According to HSE06, ZnCdAs8 in P-1 (remark: doubtful: it includes the strain energy of another functional's geometry) has an energy of mixing from CdAs4 and ZnAs4 in the P21/c structure of 1.931 meV/atom.